DFT results

formula, symmetry, case, method, remark, result
"Ti(OiPr)4 adsorbed on bare TiN(111), ending in Ti", -, "coverage 0.68 per nm², reacted: split into TiC12H27O4 (on Ti) and H (on Ti), 2 C-H bonds opened and 1 Ti-H bond formed", rev-vdW-DF2, the same calculation in r2SCAN+rVV10 missed its lab check; other products may be lower, reactive adsorption energy from the gas (negative if exothermic) -6.56 eV
wurtzite CdS, P63mc, Pt on Cd's site, r2SCAN+rVV10 with HSE06 band edges, -, highest stable charge 1 e; lowest stable charge -1 e
"indium gallium oxide (amorphous, 1 In per 5 Ga)", -, "Ga atom (bonded to 4 O; 3.22 Å from the defect) at an O vacancy holding one H (charge +1; as H on metal; the missing O was bonded to 1 In and 2 Ga; nearest metals Ga at 1.7 Å, In at 2.1 Å, Ga at 2.3 Å, Ga at 3.2 Å and Ga at 3.4 Å)", r2SCAN meta-GGA, such values missed their lab check; a learned potential made the glass, quadrupole coupling C_Q of ⁷¹Ga -6.5 MHz; field-gradient asymmetry η 0.38
a 3-atom Ta cluster on Pt(111), -, "lowest form found, unreacted with the surface", GGA-PBEsol, the same calculation in r2SCAN+rVV10 missed its lab check; rests on an intact structure that is metastable against reacting with the surface, binding energy per atom against isolated adatoms (positive if bound) -0.45 eV; energy to detach one atom as an isolated adatom -0.50 eV; energy per atom relative to the bulk metal 0.66 eV; binding energy per atom against free atoms (positive if bound) 8.27 eV
aqueous HF2⁻ attack on the Si-H bond of the H-rich nitride or polysilazane model cluster SiH2(NH2)-H, -, "extra explicit waters: 3, etchant: 1 M, mechanism: associative", ωB97M-V/C-PCM//B3LYP-D4, "this method missed its lab check; the change with temperature is unreliable; probably overstates the barrier, as another protonated group would leave first", "log10 of the Eyring rate per bond in s⁻¹ (80 °C, 1 mol/L of etchant) 3.1"
"intermediate, Si-O cleavage in Si(OH)2F-OSiH3 by H2O (aq), cluster model of SiO2", -, "no further explicit waters, etchant at 1 mol/L, associative path; at this point: adduct", B3LYP-D4/C-PCM, -, Si-O distance (bond to the leaving group) 1.640 Å
C atom replacing Si at the coincident-lattice interface between tetragonal MoSi2(110) and the (0001) face of Ru, -, "one solute atom per 1.24 nm², with Ru strained 1.6% and 1.3% to fit a 7:19 surface-cell match at 4.2° rotation", GGA-PBEsol, "not checked against measurements; an idealized interface, with no sites tried inside the Ru; the solute relaxes over 1 Å off that site", segregation energy from a substitutional site in bulk MoSi2 (negative if bound) (most stable site) -1.34 eV
"SiH2Cl2 adsorbed on the C6H6-precovered, Si-terminated C54-TiSi2(111) surface (1.7 C6H6/nm²)", -, lateral cell area: 1.82 nm², rev-vdW-DF2, it may split as it lands, shortest bond from adsorbate Si to surface Ti 2.64 Å; shortest bond from adsorbate Si to surface Si 2.73 Å; shortest bond from adsorbate H to surface Ti 1.82 Å; shortest bond from adsorbate H to surface Si 1.83 Å; longest Cl-Si bond length within the adsorbate 2.15 Å; longest Si-H bond length within the adsorbate 1.83 Å
CoAl, Pm-3m, "randomly placed Al vacancies, 11.8 per 100 lattice sites, or 24% of the Al sites, begun with parallel moments, atoms at rest, averaged over directions, two spin channels in parallel", PBEsol + Kubo-Greenwood, spin mixing could raise it; not fully relaxed, residual resistivity 87.8 μΩ cm; residual resistivity per defect concentration 7.4 μΩ cm per % of sites
HfO2, Pca21, "F_O-Ti_Hf pair, charge +2, spin 1/2, on the O site with 3 Hf at a mean 2.10 Å, about C1 symmetry, nucleus: Hf with 7 O at 2.11 to 2.22 Å, 2.16 Å from the atom with the most spin", DD-PBE0 on HSE06 geometries, the electron may be partly the host's own, net spin on the atom (in its Voronoi cell) -0.007 electrons
rutile GeO2 (P42/mnm) with a 2.08% Cl fraction on the O sublattice (1.5×10²¹ cm⁻³), -, "non-SOC calculation, ordered array of neutral impurities, host at its undoped r2SCAN lattice constants", LAK on r2SCAN geometries, not checked against measurements, number of free electrons per dopant 1
HfZrO4, Pc, "F_O-Ti_Hf pair, polar orthorhombic phase, Hf and Zr in alternate (001) planes, charge -1, spin 1, on the O site with 2 Hf and 1 Zr at a mean 2.11 Å, about C1 symmetry, nucleus: Hf with 7 O at 2.06 to 2.29 Å, 3.5 Å from the atom with the most spin", r2SCAN on HSE06 geometries, hardly checked against measurements for such a metal; the isotropic part lacks core polarization, isotropic ¹⁷⁷Hf hyperfine coupling a 2.74 MHz; axial ¹⁷⁷Hf hyperfine coupling b (A∥ = a + 2b) 0.14 MHz
Sb monomer on W(211), -, -, r2SCAN+rVV10, not checked against measurements; the program warned about an electronic state; the slab's magnetism may be an artefact, adsorption energy from the free atom (negative if bound) -5.368 eV
alpha-Al2O3, -, "Si_O defect, at the chemical-potential limit giving the lowest formation energy, Δμ(Si) = 0 eV, Δμ(O) = -5.51 eV (elemental references)", r2SCAN with HSE06 band edges, an unsure finite-size correction; not checked against measurements, formation energy with Fermi level at valence band top (charge +6) -13.06 eV
"aqueous Si(OH)F2-OSiH3 + F⁻ reaction (Si–O cleavage, SiO2 cluster model)", -, "extra explicit waters: 4, etchant: 1 M, mechanism: associative", ωB97M-V/SMD//B3LYP-D4, this method missed its lab check; the change with temperature is unreliable, "Gibbs energy barrier at 80 °C (largest rise from the reactants or any minimum reached first) 65.8 kJ/mol; log10 of the Eyring rate per bond in s⁻¹ (80 °C, 1 mol/L of etchant) 3.1"
diffusion of the pair of substitutional Sn and a vacancy on Si sites in bulk C11b WSi2, -, -, GGA-PBEsol, not checked against measurements, migration barrier 0.94 eV